Computed values

ordered Mg0.875Cd0.125O [R-3m], using the Mg7ZnO8 cell parameters by LDA -> calculated minimum direct band gap 2.776 eV